Calculated properties

Compound; Symmetry; Method; Volume [Å³ per atom]
V6PbGe; P-6m2; PBEsol; 14.5